DFT results

Ba-substituted polar orthorhombic HfO2 with Ba on 6.25% of cation sites and 3.12% of the O sites vacant to compensate it, εxx = εyy = -2% referred to the polar phase's (001) plane, this phase's own lowest-energy orientation, one SQS realization, Hf30Ba2O62
functional: r²SCAN
remark: not checked against measurements
ΔE relative to the polar Pca2_1 film: -21.6 meV per formula unit

wurtzite ZnO in P63mc, Ag on Zn's site next to a vacancy of O, charge +2, spin 1/2, about Cs symmetry
functional: DD-PBE0 on HSE06 geometries
integrated spin density summed over all Ag sites: 0.40 electrons
integrated spin density summed over all O sites: 0.58 electrons
integrated spin density summed over all Zn sites: 0.02 electrons

silicon-doped cubic BN (space group F-43m), 6.25% N-site substitution, 5.3×10²¹ cm⁻³, ordered neutral dopants, r2SCAN lattice parameters of the pristine host, site symmetry -43m, spin-orbit coupling neglected
functional: r²SCAN
remark: not checked against measurements; another form is close in energy, and other methods may prefer it; its carriers are neither clearly free nor bound; the valence band edge is ill-defined
theoretical mean energy of the in-gap dopant band (minority spin, VBM = 0): 1.72 eV
theoretical offset from the valence band maximum to the lower edge of the minority-spin in-gap dopant band: 1.32 eV
theoretical minority-spin in-gap impurity band maximum above the valence band edge: 2.27 eV
occupied fraction of the minority-spin impurity band in the gap: 67 %
Si-projected weight of the in-gap impurity band (minority spin): 27 %
fraction of the minority-spin in-gap impurity band localized on the nearest neighbors of Si: 33 %

first transition state in the aqueous oxidation of the Ge-Ge bond of GeH(OH)2-GeH3 (a cluster model of germanium) by H2O2 with NH3, 3 further explicit waters, etchant at 1 mol/L, its parts already together, multistep oxidation; at this point: Ge-O forms and H transfer
functional: ωB97M-V/SMD//B3LYP-D4
Wiberg bond order between the central Ge and the leaving Ge: 0.94
intrinsic atomic orbital partial charge on the central germanium atom: 1.03 e
leaving-germanium IAO charge: 0.25 e
Wiberg bond order of the Ge–O bond being formed: 0.17

structurally distorted (100)-oriented cubic TaN with a bare surface, C atom (bonded to 3 H and N; one of 3 alike) of intact adsorbed NMe3, at a coverage of 0.65/nm²
functional: RPBE ΔSCF on r²SCAN+rVV10 geometries
remark: its lab check passed, but had no case like this; the thin slab distorts; the surface is metastable, as it has a lower form; the slab is probably too thin, so it may be 0.4 eV off; the hole is probably overscreened in this small cell
binding energy of the C 1s photoemission line (zero at the Fermi level, calibrated using one measured line): 286.74 eV

sinoite (disilicon dinitride oxide), pair made of Si-site Al and Si-site B, charge 0, spin 1, about C1 symmetry, nucleus: Al with 1 O at 1.70 Å and 3 N at 1.81 to 1.93 Å, part of the defect, 1.93 Å from the atom with the most spin
functional: DD-PBE0 on HSE06 geometries
e²qQ/h of ²⁷Al: 10.3 MHz
integrated spin magnetization in the atom's Voronoi volume: -0.001 electrons

SiO2(101) (α-cristobalite, 4.9 single silanols/nm²), band of the O-H stretch of weakly hydrogen-bonded OH bonded to Si (2 modes per cell) at the reacting site before the step O-MoCl4* + BEt3 → O-MoEtCl3* + BEt2Cl (earlier: MoCl5 binds at O-H and loses Cl as HCl), cell area 1.6 nm²
functional: r²SCAN+rVV10
remark: such values missed their lab check in r2SCAN+rVV10
lowest harmonic frequency in the band: 3677 1/cm
harmonic wavenumber of the highest mode in the band: 3696 1/cm

H/Ge(100)-(2×1) at 1 ML coverage (one H on each dimerized Ge), band of the antisymmetric C-H stretch of CH3 bonded to C (2 modes per cell) at the reacting site after the step Ge-H* + Hf(NEtMe)4 → Ge-NEtMe* + HfH(NEtMe)3, cell area 1.3 nm²
functional: rev-vdW-DF2
remark: not checked against measurements; the product may have lower forms
IIR per cell (E ⊥ surface): 9.3 km/mol

diamond cubic Si in Fd-3m, Ga on Si's site next to S on Si's site, net spin 0 μB at charge +1 and 1 μB at charge 0
functional: DD-r²SCAN
remark: such values missed their lab check
Eem for electron capture at q = +1 (vertical, if radiative): 0.21 eV
E_opt (vertical), electron photoionization to the conduction band from charge 0: 0.30 eV
vertical luminescence energy for valence-band hole capture, initial defect charge 0: 0.85 eV
E_opt (vertical), hole photoionization to the valence band from charge +1: 0.94 eV

homogeneous gas-phase protolytic reaction between ZrH3Cl and H2 producing ZrH4 and HCl
functional: collision-limit rate theory on PW6B95-D3(BJ)//ωB97X-D3(BJ)
remark: the same calculation in ωB97M-V missed its lab check on rates; no saddle was found, and the real rate may be far lower
upper bound on log10(k∞/cm³ molecule⁻¹ s⁻¹) at 100 °C: -39.1
upper bound on log10(k∞/cm³ molecule⁻¹ s⁻¹) at 200 °C: -32.7
upper bound on log10(k∞/cm³ molecule⁻¹ s⁻¹) at 300 °C: -28.5
upper bound on log10(k∞/cm³ molecule⁻¹ s⁻¹) at 400 °C: -25.6

gaseous NbF5(NCMe), name: (acetonitrile)pentafluoroniobium
functional: ωB97X-D3(BJ)
smallest niobium–fluorine internuclear separation (central atom to ligand): 1.836 Å
largest Nb–F separation between centre and ligand: 1.872 Å
d(Nb–N): 2.331 Å
smallest F–Nb–F bond angle: 89 deg
largest fluorine–niobium–fluorine bond angle: 162 deg
smallest angle subtended at niobium by its fluorine and nitrogen neighbours: 81 deg

alpha-arsenic tritelluride in C2/m, #12, As-site Sr, 4i Wyckoff site, 6 Te neighbours, mean distance 2.87 Å
functional: r²SCAN+rVV10
remark: this charge state isn't settled
shortest Sr–Te bond length, q = +1: 3.23 Å
Sr dopant offset from the lattice site at q = +1: 0.79 Å
shortest Sr–Te bond length, q = -1: 3.15 Å
Sr dopant offset from the lattice site at q = -1: 0.20 Å